DFT results

r2SCAN predicts that a (101̄7)-oriented surface of Ti₂CO in R3̄m, rhombohedral has a surface energy σ of 1.81 J/m^2. r²SCAN+rVV10 gives the (31-1) surface of Ag2Te17 in C2 a surface energy σ of 0.29 J/m^2. r²SCAN+rVV10 predicts that a (301)-oriented surface of AgTcO₄ in I4₁/amd, tetragonal has a surface energy σ of 0.33 J/m^2. r2SCAN predicts that a (013)-oriented surface of Zr₆ON₂ in Pnnm, orthorhombic has a surface energy σ of 2.45 J/m^2.